Relaxed structures from a DFT study of Ta(NtBu)(NEt2)3 adsorbed on chlorinated monoclinic HfO2(-111), with 2.3 terminal Cl and 6.9 bridging Cl per nm²

They can include metastable forms and reference structures, such as a clean host or a free molecule. Learned potentials proposed many of the starting structures, and made any amorphous part.

A slab (C16Cl32H39Hf48N4O80Ta), relaxed in r2SCAN+rVV10 with the first 56 atoms held:
220
Lattice="14.5298 0 0 -5.9445 12.018 0 0 0 35" pbc="T T F"
Cl 1.987 5.545 5
Cl 9.252 5.545 5
Cl -0.985 11.554 5
Cl 6.28 11.554 5
Cl 0.967 2.341 5.468
Cl 8.232 2.341 5.468
Cl -2.005 8.35 5.468
Cl 5.26 8.35 5.468
Cl -1.559 5.099 5.684
Cl 5.706 5.099 5.684
Cl -4.532 11.108 5.684
Cl 2.733 11.108 5.684
Cl 4.148 2.557 5.99
Cl 11.413 2.557 5.99
Cl 1.176 8.566 5.99
Cl 8.441 8.566 5.99
O 6.225 1.154 7.191
O 13.49 1.154 7.191
Hf -0.781 3.166 7.177
Hf 6.484 3.166 7.177
O 3.253 7.163 7.191
O 10.518 7.163 7.191
Hf -3.753 9.175 7.177
Hf 3.511 9.175 7.177
Hf 4.456 0.179 7.281
Hf 11.721 0.179 7.281
Hf 1.484 6.188 7.281
Hf 8.748 6.188 7.281
O 0.841 4.328 7.472
O 8.105 4.328 7.472
O -2.132 10.337 7.472
O 5.133 10.337 7.472
Hf 2.347 2.973 7.666
Hf 9.612 2.973 7.666
Hf -0.625 8.982 7.666
Hf 6.639 8.982 7.666
O 2.573 0.868 7.759
O 9.838 0.868 7.759
O -0.399 6.877 7.759
O 6.866 6.877 7.759
Hf 0.602 0.134 7.874
Hf 7.867 0.134 7.874
Hf -2.37 6.143 7.874
Hf 4.895 6.143 7.874
O 3.171 4.829 8.121
O 10.436 4.829 8.121
O 0.199 10.838 8.121
O 7.464 10.838 8.121
O 0.607 2.19 8.509
O 7.872 2.19 8.509
O -2.365 8.199 8.509
O 4.9 8.199 8.509
O -1.544 4.259 8.67
O 5.721 4.259 8.67
O -4.517 10.268 8.67
O 2.748 10.268 8.67
O 4.724 0.619 9.388
O 11.99 0.62 9.389
O 1.752 6.627 9.386
O 9.018 6.628 9.387
O 2.837 2.819 9.748
O 10.102 2.82 9.749
O -0.136 8.828 9.748
O 7.131 8.829 9.748
O 0.344 0.134 9.986
O 7.609 0.134 9.986
O -2.628 6.142 9.986
O 4.636 6.141 9.985
Hf 2.747 5.008 10.283
Hf 10.012 5.009 10.284
Hf -0.226 11.018 10.284
Hf 7.04 11.019 10.285
O 0.85 4.24 10.446
O 8.115 4.24 10.447
O -2.123 10.25 10.448
O 5.143 10.251 10.441
Hf 0.936 2.137 10.623
Hf 8.202 2.136 10.623
Hf -2.036 8.144 10.622
Hf 5.229 8.145 10.619
Hf -1.122 4.692 10.667
Hf 6.143 4.689 10.666
Hf -4.095 10.702 10.667
Hf 3.172 10.703 10.664
O -1.039 2.573 10.834
O 6.225 2.57 10.834
O -4.012 8.583 10.831
O 3.254 8.582 10.828
Hf 4.328 1.795 10.982
Hf 11.594 1.797 10.982
Hf 1.357 7.804 10.979
Hf 8.622 7.807 10.979
O 2.433 0.685 11.297
O 9.7 0.687 11.293
O -0.538 6.692 11.294
O 6.728 6.689 11.287
O 4.237 3.991 11.514
O 11.503 3.994 11.515
O 1.266 10.003 11.51
O 8.53 10.004 11.517
O 5.31 0.17 11.887
O 12.578 0.174 11.887
O 2.338 6.18 11.883
O 9.606 6.184 11.885
O 1.363 2.574 12.646
O 8.626 2.57 12.645
O -1.611 8.577 12.641
O 5.665 8.585 12.631
O 6.473 4.62 12.749
O 3.504 10.64 12.743
O -0.789 4.628 12.752
O -3.767 10.638 12.752
O 3.908 1.975 13.149
O 11.172 1.976 13.148
O 0.936 7.981 13.142
O 8.2 7.982 13.143
Hf 2.182 0.67 13.414
Hf 9.449 0.667 13.411
Hf -0.787 6.677 13.412
Hf 6.481 6.673 13.399
O -2.764 5.957 13.505
O 4.504 5.955 13.5
O -5.737 11.965 13.515
O 1.531 11.967 13.505
Hf 4.72 3.843 13.57
Hf 11.987 3.843 13.573
Hf 1.752 9.849 13.562
Hf 9.011 9.85 13.574
O -1.035 2.491 13.815
O 6.226 2.491 13.827
O -4.011 8.501 13.812
O 3.263 8.499 13.79
Hf 5.586 0.626 13.993
Hf 12.85 0.631 13.996
Hf 2.617 6.639 13.989
Hf 9.878 6.638 13.99
Hf 0.577 3.66 14.145
Hf 7.84 3.655 14.144
O 0.837 5.667 14.135
O 8.101 5.661 14.118
Hf -2.4 9.67 14.134
Hf 4.871 9.667 14.127
O -2.143 11.68 14.133
O 5.129 11.674 14.125
Cl -0.05 10.241 15.227
Cl 2.938 4.25 15.268
Cl 10.196 4.254 15.267
Cl 7.221 10.256 15.27
Cl 1.377 1.716 15.612
Cl 8.651 1.711 15.609
Cl -1.61 7.722 15.607
Cl 5.674 7.714 15.576
Cl -1.198 4.473 15.801
Cl 6.083 4.47 15.822
Cl -4.157 10.476 15.816
Cl 3.095 10.479 15.793
Cl 5.179 1.201 16.315
Cl 12.393 1.242 16.3
Cl 2.192 7.279 16.28
Cl 9.396 7.261 16.288
H 1.34 5.03 17.739
H 0.867 10.481 17.764
H 4.806 9.584 17.923
H 0.483 8.791 18.044
H -0.655 6.548 18.076
H 4.974 6.851 18.056
H -1.564 10.174 18.121
H 6.339 8.738 18.201
H 7.849 0.231 18.411
H 0.436 3.688 18.487
C 0.523 9.769 18.527
C 5.615 9.426 18.64
C 1.103 4.533 18.682
H -1.561 5.228 18.844
H 6.121 10.379 18.811
H 3.451 11.485 18.798
C -0.862 6.05 19.025
C -0.88 10.169 18.975
H 2.031 4.151 19.113
H 3.97 5.815 19.05
C 4.745 6.581 19.096
H 6.321 5.117 19.229
C 2.559 11.946 19.231
H -0.904 11.17 19.409
C 0.447 5.54 19.64
N 1.505 9.692 19.598
H 6.829 6.725 19.73
H -1.339 6.77 19.693
H -1.262 9.462 19.714
H 8.806 0.834 19.76
C 5.998 6.018 19.755
N 1.331 6.649 19.845
N 4.171 7.723 19.798
C 5.051 8.878 19.947
C 1.859 10.983 20.186
Ta 2.305 8.036 20.395
H 4.48 9.679 20.442
H 5.878 8.648 20.633
H 0.966 11.472 20.602
H -0.491 3.98 20.84
H 5.803 5.757 20.797
C 0.157 4.85 20.979
H 2.509 10.797 21.05
H 1.091 4.522 21.439
H -0.343 7.977 21.635
H -0.337 5.544 21.662
N 2.287 8.189 22.402
H -0.089 9.563 22.369
H 4.35 8.504 22.522
C -0.161 8.495 22.581
H 3.972 6.06 22.882
C 1.111 7.987 23.24
C 3.533 8.155 23.16
H -1.023 8.323 23.227
H 0.984 6.926 23.501
C 3.892 6.775 23.704
H 3.464 8.871 23.994
H 4.848 6.804 24.233
H 1.263 8.523 24.189
H 3.136 6.411 24.4

A slab (C16Cl32H39Hf48N4O80Ta), relaxed in r2SCAN+rVV10 with the first 56 atoms held:
220
Lattice="14.5298 0 0 -5.9445 12.018 0 0 0 35" pbc="T T F"
Cl 1.987 5.545 5
Cl 9.252 5.545 5
Cl -0.985 11.554 5
Cl 6.28 11.554 5
Cl 0.967 2.341 5.468
Cl 8.232 2.341 5.468
Cl -2.005 8.35 5.468
Cl 5.26 8.35 5.468
Cl -1.559 5.099 5.684
Cl 5.706 5.099 5.684
Cl -4.532 11.108 5.684
Cl 2.733 11.108 5.684
Cl 4.148 2.557 5.99
Cl 11.413 2.557 5.99
Cl 1.176 8.566 5.99
Cl 8.441 8.566 5.99
O 6.225 1.154 7.191
O 13.49 1.154 7.191
Hf -0.781 3.166 7.177
Hf 6.484 3.166 7.177
O 3.253 7.163 7.191
O 10.518 7.163 7.191
Hf -3.753 9.175 7.177
Hf 3.511 9.175 7.177
Hf 4.456 0.179 7.281
Hf 11.721 0.179 7.281
Hf 1.484 6.188 7.281
Hf 8.748 6.188 7.281
O 0.841 4.328 7.472
O 8.105 4.328 7.472
O -2.132 10.337 7.472
O 5.133 10.337 7.472
Hf 2.347 2.973 7.666
Hf 9.612 2.973 7.666
Hf -0.625 8.982 7.666
Hf 6.639 8.982 7.666
O 2.573 0.868 7.759
O 9.838 0.868 7.759
O -0.399 6.877 7.759
O 6.866 6.877 7.759
Hf 0.602 0.134 7.874
Hf 7.867 0.134 7.874
Hf -2.37 6.143 7.874
Hf 4.895 6.143 7.874
O 3.171 4.829 8.121
O 10.436 4.829 8.121
O 0.199 10.838 8.121
O 7.464 10.838 8.121
O 0.607 2.19 8.509
O 7.872 2.19 8.509
O -2.365 8.199 8.509
O 4.9 8.199 8.509
O -1.544 4.259 8.67
O 5.721 4.259 8.67
O -4.517 10.268 8.67
O 2.748 10.268 8.67
O 4.724 0.618 9.386
O 11.99 0.619 9.387
O 1.752 6.627 9.388
O 9.018 6.629 9.388
O 2.836 2.819 9.748
O 10.103 2.82 9.747
O -0.135 8.828 9.748
O 7.13 8.829 9.749
O 0.344 0.133 9.986
O 7.608 0.132 9.985
O -2.627 6.143 9.986
O 4.637 6.143 9.985
Hf 2.747 5.009 10.284
Hf 10.012 5.01 10.285
Hf -0.225 11.017 10.283
Hf 7.04 11.018 10.284
O 0.85 4.241 10.447
O 8.115 4.242 10.441
O -2.122 10.249 10.445
O 5.143 10.249 10.446
Hf 0.936 2.135 10.622
Hf 8.201 2.136 10.618
Hf -2.036 8.146 10.623
Hf 5.23 8.145 10.623
Hf -1.122 4.693 10.667
Hf 6.145 4.694 10.664
Hf -4.094 10.701 10.667
Hf 3.171 10.699 10.665
O -1.04 2.574 10.831
O 6.226 2.573 10.828
O -4.011 8.582 10.833
O 3.253 8.579 10.833
Hf 4.329 1.795 10.978
Hf 11.595 1.798 10.979
Hf 1.356 7.803 10.982
Hf 8.622 7.806 10.982
O 2.435 0.683 11.294
O 9.701 0.68 11.287
O -0.539 6.694 11.297
O 6.728 6.696 11.293
O 4.239 3.993 11.51
O 11.503 3.995 11.516
O 1.265 10 11.514
O 8.531 10.003 11.515
O 5.311 0.171 11.882
O 12.579 0.174 11.885
O 2.339 6.18 11.886
O 9.606 6.183 11.887
O 1.361 2.568 12.641
O 8.637 2.576 12.631
O -1.608 8.583 12.645
O 5.654 8.579 12.645
O 6.476 4.631 12.743
O 3.502 10.629 12.748
O -0.794 4.628 12.752
O -3.761 10.636 12.752
O 3.908 1.972 13.142
O 11.172 1.973 13.142
O 0.936 7.984 13.149
O 8.2 7.985 13.148
Hf 2.186 0.667 13.412
Hf 9.454 0.664 13.399
Hf -0.79 6.679 13.414
Hf 6.478 6.676 13.411
O -2.764 5.956 13.514
O 4.503 5.958 13.505
O -5.736 11.966 13.506
O 1.532 11.963 13.499
Hf 4.725 3.84 13.562
Hf 11.983 3.841 13.574
Hf 1.749 9.851 13.569
Hf 9.016 9.852 13.573
O -1.038 2.492 13.812
O 6.236 2.49 13.789
O -4.006 8.5 13.815
O 3.254 8.5 13.826
Hf 5.59 0.63 13.988
Hf 12.851 0.629 13.99
Hf 2.615 6.635 13.993
Hf 9.879 6.639 13.995
Hf 0.573 3.661 14.135
Hf 7.844 3.658 14.127
O 0.831 5.671 14.133
O 8.103 5.664 14.123
Hf -2.395 9.669 14.145
Hf 4.869 9.664 14.144
O -2.135 11.676 14.135
O 5.129 11.67 14.118
Cl 2.923 4.231 15.23
Cl 10.195 4.247 15.269
Cl -0.034 10.258 15.266
Cl 7.225 10.263 15.267
Cl 1.361 1.712 15.606
Cl 8.647 1.706 15.576
Cl -1.595 7.724 15.612
Cl 5.679 7.72 15.609
Cl -1.184 4.467 15.816
Cl 6.069 4.47 15.793
Cl -4.166 10.48 15.804
Cl 3.111 10.479 15.821
Cl 5.168 1.268 16.28
Cl 12.367 1.251 16.288
Cl 2.204 7.213 16.314
Cl 9.417 7.251 16.298
H 3.888 4.498 17.759
H -1.532 11.04 17.779
H 7.838 3.622 17.91
H 2.425 0.555 18.037
H 8.025 0.871 18.072
H 3.493 2.814 18.065
H 1.455 4.205 18.138
H 9.367 2.768 18.186
H 4.896 6.284 18.405
C 3.543 3.799 18.534
H -2.461 9.722 18.536
C 8.649 3.462 18.625
C -1.792 10.566 18.728
H 9.16 4.413 18.79
H 6.455 5.539 18.774
H -4.456 11.285 18.822
C 2.192 0.086 18.995
C 2.147 4.217 18.986
C 7.783 0.615 19.113
H 1.061 11.869 19.068
C 5.564 5.99 19.217
H -0.876 10.187 19.186
H 3.408 11.163 19.279
H 2.131 5.229 19.395
H 1.711 0.83 19.633
N 4.533 3.729 19.6
C -2.462 11.597 19.649
H 1.768 3.53 19.745
H 5.863 6.902 19.74
C 9.027 0.053 19.791
H 9.861 0.758 19.768
N 7.207 1.766 19.796
N 4.369 0.687 19.852
C 8.086 2.923 19.936
C 4.886 5.023 20.182
Ta 5.342 2.077 20.397
H 7.515 3.726 20.427
H 8.915 2.697 20.623
H 3.995 5.506 20.61
H 2.875 11.823 20.834
H -3.433 10.065 20.859
H 5.549 4.843 21.038
C -2.787 10.937 20.996
H -1.865 10.616 21.486
H 2.7 2.05 21.636
H -3.295 11.646 21.652
N 5.33 2.232 22.404
H 2.973 3.634 22.37
H 7.397 2.518 22.523
C 2.887 2.567 22.581
H 6.986 0.075 22.866
C 4.151 2.045 23.242
C 6.576 2.175 23.16
H 2.022 2.405 23.227
H 4.012 0.986 23.505
C 6.917 0.786 23.693
H 6.518 2.885 24
H 7.873 0.797 24.222
H 4.309 2.581 24.19
H 6.156 0.427 24.386

A slab (C16Cl32H39Hf48N4O80Ta), relaxed in r2SCAN+rVV10 with the first 56 atoms held:
220
Lattice="14.5298 0 0 -5.9445 12.018 0 0 0 35" pbc="T T F"
Cl 1.987 5.545 5
Cl 9.252 5.545 5
Cl -0.985 11.554 5
Cl 6.28 11.554 5
Cl 0.967 2.341 5.468
Cl 8.232 2.341 5.468
Cl -2.005 8.35 5.468
Cl 5.26 8.35 5.468
Cl -1.559 5.099 5.684
Cl 5.706 5.099 5.684
Cl -4.532 11.108 5.684
Cl 2.733 11.108 5.684
Cl 4.148 2.557 5.99
Cl 11.413 2.557 5.99
Cl 1.176 8.566 5.99
Cl 8.441 8.566 5.99
O 6.225 1.154 7.191
O 13.49 1.154 7.191
Hf -0.781 3.166 7.177
Hf 6.484 3.166 7.177
O 3.253 7.163 7.191
O 10.518 7.163 7.191
Hf -3.753 9.175 7.177
Hf 3.511 9.175 7.177
Hf 4.456 0.179 7.281
Hf 11.721 0.179 7.281
Hf 1.484 6.188 7.281
Hf 8.748 6.188 7.281
O 0.841 4.328 7.472
O 8.105 4.328 7.472
O -2.132 10.337 7.472
O 5.133 10.337 7.472
Hf 2.347 2.973 7.666
Hf 9.612 2.973 7.666
Hf -0.625 8.982 7.666
Hf 6.639 8.982 7.666
O 2.573 0.868 7.759
O 9.838 0.868 7.759
O -0.399 6.877 7.759
O 6.866 6.877 7.759
Hf 0.602 0.134 7.874
Hf 7.867 0.134 7.874
Hf -2.37 6.143 7.874
Hf 4.895 6.143 7.874
O 3.171 4.829 8.121
O 10.436 4.829 8.121
O 0.199 10.838 8.121
O 7.464 10.838 8.121
O 0.607 2.19 8.509
O 7.872 2.19 8.509
O -2.365 8.199 8.509
O 4.9 8.199 8.509
O -1.544 4.259 8.67
O 5.721 4.259 8.67
O -4.517 10.268 8.67
O 2.748 10.268 8.67
O 4.724 0.619 9.388
O 11.989 0.618 9.386
O 1.752 6.628 9.389
O 9.017 6.628 9.387
O 2.838 2.82 9.748
O 10.1 2.819 9.748
O -0.135 8.829 9.748
O 7.129 8.829 9.748
O 0.344 0.133 9.985
O 7.608 0.133 9.986
O -2.628 6.143 9.985
O 4.637 6.142 9.986
Hf 2.746 5.009 10.285
Hf 10.012 5.009 10.283
Hf -0.226 11.018 10.285
Hf 7.04 11.018 10.283
O 0.85 4.241 10.444
O 8.114 4.241 10.446
O -2.122 10.249 10.446
O 5.142 10.249 10.446
Hf 0.936 2.136 10.621
Hf 8.2 2.136 10.621
Hf -2.036 8.145 10.622
Hf 5.228 8.145 10.622
Hf -1.121 4.693 10.666
Hf 6.142 4.692 10.667
Hf -4.094 10.701 10.666
Hf 3.17 10.7 10.667
O -1.039 2.572 10.828
O 6.225 2.573 10.831
O -4.012 8.581 10.832
O 3.253 8.581 10.832
Hf 4.329 1.797 10.981
Hf 11.594 1.797 10.978
Hf 1.355 7.804 10.982
Hf 8.621 7.806 10.98
O 2.435 0.683 11.292
O 9.699 0.682 11.291
O -0.537 6.693 11.293
O 6.726 6.693 11.295
O 4.236 3.994 11.517
O 11.503 3.993 11.51
O 1.264 10.001 11.517
O 8.531 10.002 11.514
O 5.314 0.174 11.886
O 12.578 0.174 11.882
O 2.34 6.181 11.887
O 9.604 6.182 11.885
O 1.37 2.575 12.638
O 8.627 2.57 12.638
O -1.607 8.579 12.643
O 5.656 8.581 12.643
O -0.791 4.627 12.746
O -3.762 10.633 12.749
O 6.469 4.628 12.751
O 3.498 10.634 12.75
O 3.908 1.973 13.146
O 11.17 1.974 13.141
O 0.935 7.981 13.147
O 8.2 7.985 13.145
Hf 2.187 0.666 13.408
Hf 9.45 0.666 13.406
Hf -0.789 6.673 13.412
Hf 6.475 6.679 13.411
O -2.764 5.956 13.502
O 4.501 5.958 13.512
O -5.731 11.965 13.504
O 1.529 11.963 13.509
Hf 4.718 3.842 13.573
Hf 11.987 3.839 13.568
Hf 1.748 9.849 13.573
Hf 9.016 9.851 13.57
O -1.031 2.487 13.793
O 6.227 2.493 13.814
O -4.007 8.498 13.812
O 3.257 8.5 13.814
Hf 5.587 0.629 13.992
Hf 12.853 0.628 13.986
Hf 2.611 6.637 13.995
Hf 9.878 6.637 13.988
Hf 0.577 3.654 14.136
Hf 7.839 3.662 14.132
O 0.834 5.661 14.129
O 8.098 5.669 14.123
Hf -2.394 9.664 14.139
Hf 4.869 9.667 14.14
O -2.134 11.671 14.123
O 5.129 11.672 14.119
Cl 2.934 4.252 15.269
Cl 10.189 4.251 15.252
Cl -0.04 10.255 15.267
Cl 7.227 10.263 15.26
Cl 1.381 1.711 15.597
Cl 8.636 1.715 15.593
Cl -1.599 7.716 15.608
Cl 5.67 7.725 15.61
Cl -1.21 4.459 15.789
Cl 6.087 4.468 15.817
Cl -4.155 10.473 15.809
Cl 3.112 10.483 15.815
Cl 5.127 1.242 16.296
Cl 12.389 1.261 16.274
Cl 2.14 7.268 16.289
Cl 9.419 7.253 16.294
H 0.921 4.021 17.644
H 10.342 2.803 17.731
H 8.658 11.859 17.743
H 10.362 0.174 18.172
H 6.185 10.721 18.228
H 8.845 1.068 18.301
H -0.987 5.6 18.288
H 7.734 9.864 18.268
H 0.647 1.343 18.438
H 9.088 4.846 18.428
H 11.399 4.004 18.459
H 2.063 5.078 18.496
H -3.495 11.72 18.519
C 1.389 4.224 18.61
C 0.387 0.314 18.686
C 10.584 3.31 18.676
C 9.575 0.483 18.862
H 1.974 3.347 18.897
C 6.887 10.19 18.876
C 9.361 4.081 19.16
C -0.493 5.757 19.248
H 0.164 6.627 19.16
C -4.325 11.608 19.22
H 3.119 11.611 19.235
H 8.495 3.431 19.299
H 6.399 9.293 19.262
H -4.499 10.538 19.355
N 13.796 0.373 19.616
N 11.095 2.34 19.632
N -0.587 3.384 19.728
C 0.301 4.509 19.654
C 10.158 1.286 20.018
H -1.261 5.97 19.995
C 7.337 11.089 20.026
H 9.57 4.579 20.109
H 1.928 0.008 20.18
Ta 12.931 2.035 20.316
H 9.339 1.706 20.62
H 8.088 10.551 20.625
H 10.684 0.601 20.7
H 6.492 11.252 20.706
C 0.956 4.754 21.02
H 1.618 5.624 20.987
H 1.543 3.885 21.321
H 0.961 1.655 21.738
H 0.186 4.927 21.774
N 12.817 2.004 22.333
H 11.783 4.584 22.276
H 0.327 0.151 22.408
H 10.749 2.327 22.382
C 0.603 1.178 22.654
C 11.629 2.551 22.99
C -0.575 1.933 23.24
C 11.681 4.059 23.229
H 1.431 1.157 23.364
H -0.239 2.939 23.534
H 10.767 4.404 23.717
H 11.486 2.031 23.949
H -2.006 4.339 23.862
H 13.633 1.434 24.167

A slab (C16Cl32H39Hf48N4O80Ta), relaxed in r2SCAN+rVV10 with the first 56 atoms held:
220
Lattice="14.5298 0 0 -5.9445 12.018 0 0 0 35" pbc="T T F"
Cl 1.987 5.545 5
Cl 9.252 5.545 5
Cl -0.985 11.554 5
Cl 6.28 11.554 5
Cl 0.967 2.341 5.468
Cl 8.232 2.341 5.468
Cl -2.005 8.35 5.468
Cl 5.26 8.35 5.468
Cl -1.559 5.099 5.684
Cl 5.706 5.099 5.684
Cl -4.532 11.108 5.684
Cl 2.733 11.108 5.684
Cl 4.148 2.557 5.99
Cl 11.413 2.557 5.99
Cl 1.176 8.566 5.99
Cl 8.441 8.566 5.99
O 6.225 1.154 7.191
O 13.49 1.154 7.191
Hf -0.781 3.166 7.177
Hf 6.484 3.166 7.177
O 3.253 7.163 7.191
O 10.518 7.163 7.191
Hf -3.753 9.175 7.177
Hf 3.511 9.175 7.177
Hf 4.456 0.179 7.281
Hf 11.721 0.179 7.281
Hf 1.484 6.188 7.281
Hf 8.748 6.188 7.281
O 0.841 4.328 7.472
O 8.105 4.328 7.472
O -2.132 10.337 7.472
O 5.133 10.337 7.472
Hf 2.347 2.973 7.666
Hf 9.612 2.973 7.666
Hf -0.625 8.982 7.666
Hf 6.639 8.982 7.666
O 2.573 0.868 7.759
O 9.838 0.868 7.759
O -0.399 6.877 7.759
O 6.866 6.877 7.759
Hf 0.602 0.134 7.874
Hf 7.867 0.134 7.874
Hf -2.37 6.143 7.874
Hf 4.895 6.143 7.874
O 3.171 4.829 8.121
O 10.436 4.829 8.121
O 0.199 10.838 8.121
O 7.464 10.838 8.121
O 0.607 2.19 8.509
O 7.872 2.19 8.509
O -2.365 8.199 8.509
O 4.9 8.199 8.509
O -1.544 4.259 8.67
O 5.721 4.259 8.67
O -4.517 10.268 8.67
O 2.748 10.268 8.67
O 4.725 0.619 9.387
O 11.989 0.619 9.386
O 1.752 6.628 9.388
O 9.017 6.628 9.388
O 2.838 2.82 9.748
O 10.102 2.82 9.748
O -0.135 8.828 9.748
O 7.13 8.829 9.749
O 0.345 0.133 9.985
O 7.608 0.133 9.986
O -2.628 6.143 9.986
O 4.638 6.142 9.986
Hf 2.747 5.009 10.285
Hf 10.012 5.009 10.284
Hf -0.225 11.018 10.284
Hf 7.04 11.019 10.283
O 0.851 4.242 10.446
O 8.115 4.242 10.445
O -2.122 10.249 10.446
O 5.143 10.249 10.447
Hf 0.937 2.136 10.621
Hf 8.201 2.135 10.62
Hf -2.035 8.145 10.622
Hf 5.229 8.146 10.623
Hf -1.121 4.693 10.667
Hf 6.144 4.692 10.666
Hf -4.094 10.701 10.666
Hf 3.171 10.7 10.666
O -1.038 2.574 10.83
O 6.226 2.573 10.831
O -4.011 8.581 10.831
O 3.254 8.58 10.832
Hf 4.33 1.797 10.98
Hf 11.595 1.798 10.978
Hf 1.357 7.805 10.981
Hf 8.622 7.806 10.98
O 2.436 0.683 11.291
O 9.701 0.682 11.289
O -0.536 6.692 11.294
O 6.728 6.693 11.294
O 4.238 3.994 11.517
O 11.503 3.994 11.514
O 1.264 10 11.513
O 8.531 10.002 11.514
O 5.312 0.173 11.885
O 12.582 0.177 11.881
O 2.343 6.183 11.886
O 9.606 6.183 11.885
O 1.369 2.574 12.638
O 8.631 2.572 12.635
O -1.607 8.578 12.643
O 5.655 8.579 12.645
O -0.792 4.626 12.749
O 6.472 4.627 12.75
O -3.761 10.634 12.749
O 3.498 10.631 12.747
O 3.909 1.974 13.147
O 11.172 1.973 13.139
O 0.936 7.982 13.147
O 8.2 7.985 13.146
Hf 2.188 0.666 13.407
Hf 9.453 0.663 13.403
Hf -0.787 6.674 13.412
Hf 6.478 6.677 13.411
O -2.762 5.954 13.506
O 4.503 5.956 13.513
O -5.73 11.965 13.505
O 1.529 11.965 13.501
Hf 4.721 3.842 13.572
Hf 11.987 3.838 13.573
Hf 1.748 9.851 13.57
Hf 9.016 9.851 13.571
O -1.031 2.49 13.807
O 6.23 2.493 13.812
O -4.006 8.499 13.813
O 3.256 8.501 13.819
Hf 5.589 0.63 13.991
Hf 12.852 0.627 13.986
Hf 2.615 6.638 13.994
Hf 9.881 6.637 13.988
Hf 0.579 3.656 14.136
Hf 7.844 3.659 14.131
O 0.839 5.662 14.123
O 8.103 5.665 14.121
Hf -2.394 9.666 14.139
Hf 4.87 9.664 14.145
O -2.133 11.674 14.125
O 5.134 11.665 14.105
Cl 2.935 4.249 15.27
Cl 10.196 4.25 15.263
Cl -0.039 10.256 15.265
Cl 7.232 10.264 15.265
Cl 1.38 1.71 15.593
Cl 8.646 1.713 15.583
Cl -1.597 7.719 15.606
Cl 5.674 7.72 15.608
Cl -1.187 4.472 15.807
Cl 6.092 4.466 15.818
Cl -4.151 10.474 15.813
Cl 3.102 10.496 15.803
Cl 5.143 1.24 16.298
Cl 12.336 1.26 16.265
Cl 9.425 7.247 16.294
Cl 2.155 7.258 16.294
H 5.386 10.01 17.724
H 0.227 0.165 17.836
H -0.326 2.645 17.928
H 10.137 2.883 17.966
H 7.453 8.617 18.042
H 6.785 10.967 18.18
H 8.613 0.629 18.271
H 7.941 2.262 18.389
H 1.824 0.472 18.549
H 3.622 8.9 18.531
H 1.28 2.969 18.624
C 6.087 10.217 18.552
C 0.774 0.265 18.776
H 11.649 3.228 18.787
H 10.197 5.227 18.801
C 8.138 1.345 18.945
C 0.241 2.717 18.857
C 6.845 8.938 18.892
H 2.741 10.381 18.916
C 10.576 3.107 18.951
H 6.175 8.113 19.143
H 7.173 0.941 19.258
H -5.232 11.331 19.309
C 3.247 9.516 19.35
H -0.186 3.523 19.458
C 9.98 4.403 19.485
C 0.155 1.388 19.619
H 8.895 4.343 19.589
H 7.512 9.107 19.74
N 5.374 10.815 19.672
N 10.408 1.967 19.84
N 13.306 1.079 19.861
H 2.509 8.921 19.892
C 9.028 1.603 20.153
C 4.366 9.956 20.288
Ta 11.7 0.599 20.464
H 10.402 4.646 20.463
H 4.841 9.064 20.723
H 9.051 0.689 20.77
H 1.956 1.784 20.78
H 8.566 2.366 20.797
C 0.909 1.514 20.948
H 3.935 10.495 21.14
H 0.879 0.57 21.494
H 0.445 2.284 21.568
H 7.791 10.919 21.629
H 6.592 9.912 22.447
N 11.67 0.507 22.476
C 7.361 10.671 22.604
H 9.959 1.692 22.662
H 11.917 3.23 22.863
H 8.156 10.243 23.218
C 10.83 1.406 23.259
C 6.778 11.904 23.273
H 13.534 0.598 23.486
C 11.538 2.676 23.725
H 10.442 0.861 24.134
H 6.354 11.618 24.247
H 10.85 3.32 24.276
H 12.38 2.448 24.38
